Calculated properties

Compound, System, Theory, Remark, Energy to remove a neutral F atom to infinity without relaxation [eV]
dimerized Si(100) (2×1) carrying 5.1 F atoms/nm² on former H sites of an adlayer of one H per dimer atom, "recoil ejection of F from the surface, primary knock-on atom F in the topmost position, 1 F–Si bond to the slab, directed along the normal toward vacuum, 1.18 nm² cell, 0 K", PBEsol on r2SCAN geometries, the same calculation in r2SCAN missed its lab check on differences between elements' cohesive energies, 6.11